Simulation summary

Pd3ZrGe3Si in Pm, No. 6, neutral missing Zr atom (VZr), 32-atom cell, chemical potentials of the pure elements
functional: HSE06 hybrid DFT
remark: doubtful: it includes the strain energy of another functional's geometry
formation energy: 2.21 eV